Simulation summary

Within r²SCAN+rVV10, a vanadium-for-Mo substitution in triclinic MoS<sub>6</sub>W<sub>2</sub> [P1] (1 in every 4 substituted) (remark: doubtful: it includes the strain energy of another functional's geometry) is found to have a ΔE<sub>sub</sub> of -0.1 eV.